Within DFT (r2SCAN), an In atom (with a share of the trapped electrons; neighbours O at 2.13, 2.29 and 2.35 Å; nearest metal Zn at 2.95 Å; 1.5 Å from the defect) at an O vacancy (charge 0; the missing O was bonded to 2 In and 2 Zn; nearest metals In at 1.5 Å, Zn at 2.0 Å, In at 2.5 Å, Zn at 2.5 Å and Zn at 3.3 Å) in a-In-Zn-O (cation ratio In:Zn = 1:5) (remark: a learned potential made the glass; includes a lasting rearrangement of the glass) is found to have a s-electron gain inside the atomic sphere vs. the same atom with no defect of 0.24.